First-principles data

| Compound | Case | Method | Remark | Result |
|---|---|---|---|---|
| bare (100) face of TiN | reaction [CH3O3S]* + Mo(CO)6 → [CH3O3S]Mo(CO)5* + CO at a full inhibitor layer of methanesulfonic acid (bound by MeSO3H → CH3SO3* + ½ H2; 5.6 per nm²), less one molecule per cell,, lateral cell area 1.78 nm², under 10 Pa of gas | transition-state theory on rev-vdW-DF2//r2SCAN+rVV10 | not checked against measurements; with estimated vibrations | Arrhenius parameter Ea for the rate constant from the adsorbed state at 250 °C 1.37 eV; log10(k/s⁻¹) from the adsorbed state at 250 °C -2.6; decadic logarithm of the reverse reaction rate constant, k in s⁻¹, at 250 °C 4.5; EA (Arrhenius) for volatile product desorption at 250 °C 0.84 eV; log10 of the desorption rate constant of the gaseous product in s⁻¹ at 250 °C 9.3; log10 of the reactive uptake coefficient at 250 °C -13.6 |
| NH2-functionalized α-cristobalite SiO2(101) (4.9 groups nm⁻²) | reaction N-H* + HfCp(NMe2)3 → N-Hf(C5H5)(NMe2)2* + HNMe2 (HfCp(NMe2)3 = (cyclopentadienyl)tris(dimethylamido)hafnium), lateral cell area 1.63 nm², under 10 Pa of gas | transition-state theory on r2SCAN+rVV10 | this method missed its lab check on sticking probabilities; the slab has a lower form; the surface is metastable, as it has a lower form | Arrhenius parameter Ea for the rate constant from the adsorbed state at 250 °C 0.44 eV; base-10 logarithm of the Arrhenius A factor for reaction from the adsorbed precursor state in s⁻¹ at 250 °C 10.8; log10(k/s⁻¹) from the adsorbed state at 250 °C 6.5; decadic logarithm of the reverse reaction rate constant, k in s⁻¹, at 250 °C 9.6; log10 of the reactive uptake coefficient at 250 °C -4.7 |
| clean Ru(0001) | reaction [C8H18O3P]H* + Ru(EtCp)2 → [C8H18O3P]Ru(EtCp)* + EtCpH (Ru(EtCp)2 = bis(ethylcyclopentadienyl)ruthenium) at a full inhibitor layer of octylphosphonic acid (bound by OctPO3H2 → PC8H18O3* + ½ H2; 5.7 per nm²), lateral cell area 1.57 nm², under 10 Pa of gas | transition-state theory on optB88-vdW//r2SCAN+rVV10 | not checked against measurements; a lower path may exist; an inhibitor lifts off the surface, over an unknown barrier; from a constrained structure, not a true saddle; with estimated vibrations | Arrhenius parameter Ea for the rate constant from the adsorbed state at 250 °C 11.66 eV; log10(k/s⁻¹) from the adsorbed state at 250 °C -99.5; log10 of the reactive uptake coefficient at 250 °C -112.6 |
| amorphous HfO2 with 6.7 OH/nm² | reaction O-H* + HfCp(OMe)3 → O-Hf(C5H5)(OMe)2* + MeOH (HfCp(OMe)3 = (cyclopentadienyl)trimethoxohafnium) at a full inhibitor layer of (dimethylamino)trimethylsilane (bound by SiMe3(NMe2) + H* → SiC3H9* + C2H7N; 2.5 per nm²), lateral cell area 1.19 nm², under 10 Pa of gas | transition-state theory on r2SCAN+rVV10 | not checked against measurements; one patch of a glass that a learned potential made; with estimated vibrations | Arrhenius parameter Ea for the rate constant from the adsorbed state at 250 °C 0.98 eV; base-10 logarithm of the Arrhenius A factor for reaction from the adsorbed precursor state in s⁻¹ at 250 °C 7.2; log10(k/s⁻¹) from the adsorbed state at 250 °C -2.3; decadic logarithm of the reverse reaction rate constant, k in s⁻¹, at 250 °C 10.5; log10 of the reactive uptake coefficient at 250 °C -13.1 |
| a-Si3N4 with 4.3 NH2/nm² and 4.3 NH/nm² | reaction Ru(tmm)(CO)3 → Ru(tmm)(CO)2* + CO (Ru(tmm)(CO)3 = tricarbonyl(trimethylenemethane)ruthenium) at a full inhibitor layer of pinacolborane (bound by HBpin + H* → BC6H12O2* + H2; 1.7 per nm²), less one molecule per cell,, lateral cell area 1.16 nm², under 10 Pa of gas | transition-state theory on rev-vdW-DF2//r2SCAN+rVV10 | not checked against measurements; an unconfirmed saddle; its edge-sharing tetrahedra may be unusually reactive; one patch of a glass that a learned potential made; the slab has a lower form; with estimated vibrations | Arrhenius parameter Ea for the rate constant from the adsorbed state at 250 °C 1.61 eV; log10(k/s⁻¹) from the adsorbed state at 250 °C -1.9; decadic logarithm of the reverse reaction rate constant, k in s⁻¹, at 250 °C 4.6; log10 of the reactive uptake coefficient at 250 °C -14.2 |
| clean Cu(111) | reaction Hf(MeCp)2Me2 → C14H19Hf* + H* (by C-H scission; Hf(MeCp)2Me2 = dimethylbis(methylcyclopentadienyl)hafnium) at a full inhibitor layer of butanethiol (bound by BuSH → C4H9S* + ½ H2; 6.1 per nm²), lateral cell area 1.48 nm², under 10 Pa of gas | transition-state theory on optB88-vdW//r2SCAN+rVV10 | not checked against measurements; a surface atom is drawn up, over an unknown barrier; from a constrained structure, not a true saddle; with estimated vibrations | Arrhenius parameter Ea for the rate constant from the adsorbed state at 250 °C 3.61 eV; log10(k/s⁻¹) from the adsorbed state at 250 °C -20.7; log10 of the reactive uptake coefficient at 250 °C -33.6 |
| tungsten (110) surface with an ordered (2×1) oxygen adlayer in three-fold hollows at half-monolayer coverage | reaction Hf(NMe2)4 → C8H23HfN4* + H* (by C-H scission, on the surface's metal atoms; Hf(NMe2)4 = tetrakis(dimethylamido)hafnium) at a full inhibitor layer of butanethiol (bound by BuSH → C4H9S* + ½ H2; 5.3 per nm²), lateral cell area 1.70 nm², under 10 Pa of gas | transition-state theory on optB88-vdW//r2SCAN+rVV10 | not checked against measurements; from a constrained structure, not a true saddle; with estimated vibrations | Arrhenius parameter Ea for the rate constant from the adsorbed state at 250 °C 3.96 eV; log10(k/s⁻¹) from the adsorbed state at 250 °C -30.0; log10 of the reactive uptake coefficient at 250 °C -42.2 |
| Si(100)-(2×1), with one NH2 and one H on each dimer, and every NH2 on the same side of the row | reaction [C4H9S]* + Ru(tmm)(CO)3 → [C4H9S]Ru(tmm)(CO)2* + CO (Ru(tmm)(CO)3 = tricarbonyl(trimethylenemethane)ruthenium) at a full inhibitor layer of butanethiol (bound by BuSH + NH2* → C4H9S* + NH3; 3.4 per nm²), 1.18 nm² cell, gas at 10 Pa | transition-state theory on optB88-vdW//r2SCAN+rVV10 | not checked against measurements; a spectator ligand has slipped on or left its metal; an unconfirmed saddle; with estimated vibrations | Arrhenius parameter Ea for the rate constant from the adsorbed state at 250 °C 1.93 eV; log10(k/s⁻¹) from the adsorbed state at 250 °C -4.9; decadic logarithm of the reverse reaction rate constant, k in s⁻¹, at 250 °C 4.9; log10 of the reactive uptake coefficient at 250 °C -17.6 |
| clean Co(0001) | reaction Ru(tmm)(CO)3 → Ru(tmm)(CO)2* + CO* (Ru(tmm)(CO)3 = tricarbonyl(trimethylenemethane)ruthenium) at a full inhibitor layer of butylphosphonic acid (bound by BuPO3H2 → PC4H10O3* + ½ H2; 5.4 per nm²), lateral cell area 1.47 nm², under 10 Pa of gas | transition-state theory on rev-vdW-DF2//r2SCAN+rVV10 | not checked against measurements; a surface atom is drawn up, over an unknown barrier; from a constrained structure, not a true saddle; with estimated vibrations | Arrhenius parameter Ea for the rate constant from the adsorbed state at 250 °C 4.45 eV; log10(k/s⁻¹) from the adsorbed state at 250 °C -30.4; log10 of the reactive uptake coefficient at 250 °C -46.3 |
| amorphous Al2O3 with 7.2 OH/nm² | reaction O-H* + MoO2(acac)2 → O-MoO2(acac)* + Hacac (MoO2(acac)2 = bis(acetylacetonato)dioxomolybdenum) at a full inhibitor layer of acetic acid (bound by AcOH + OH* → C2H3O2* + H2O; 5.4 per nm²), less one molecule per cell,, lateral cell area 1.11 nm², under 10 Pa of gas | transition-state theory on HSE06-D3(BJ)//r2SCAN+rVV10 | not checked against measurements; one patch of a glass that a learned potential made; the inhibitors move aside, over an unknown barrier; the reference layer relaxed to a lower form; the slab has a lower form; with estimated vibrations | Arrhenius parameter Ea for the rate constant from the adsorbed state at 250 °C 2.55 eV; log10(k/s⁻¹) from the adsorbed state at 250 °C -14.4; decadic logarithm of the reverse reaction rate constant, k in s⁻¹, at 250 °C 8.3; log10 of the reactive uptake coefficient at 250 °C -22.4 |
| amorphous MoO3 with 4.1 OH per nm² (a model of molybdenum's native oxide), carrying the product of Ru(PhEt)(Et-chd) → Ru(PhEt)* + Et-chd | reaction Ru(PhEt)* + H2 → Ru(H2)* + PhEt, 1.46 nm² cell, gas at 10 Pa | transition-state theory on rev-vdW-DF2//r2SCAN+rVV10 | not checked against measurements; a lower path may exist; a structure isn't fully relaxed; from a constrained structure, not a true saddle; includes a rearrangement of the surface; its electronic state is in doubt; one patch of a glass that a learned potential made; the precursor's own reaction is doubtful; with estimated vibrations | Arrhenius parameter Ea for the rate constant from the adsorbed state at 250 °C 0.73 eV; log10(k/s⁻¹) from the adsorbed state at 250 °C 7.5 |